Ba2LaTaO6 [No. 148] by PBEsol → formation enthalpy -3.17 eV atom⁻¹
HfSnS2Se2, freestanding sheet by PBE → formation enthalpy -0.84 eV atom⁻¹
Na6CS [No. 187] by SevenNet-l3i5 (machine-learned potential) → formation enthalpy 0.06 eV atom⁻¹
Ge3P4 [P63/m] by TPSS (remark: doubtful: it includes the strain energy of another functional's geometry) → formation enthalpy 0.25 eV atom⁻¹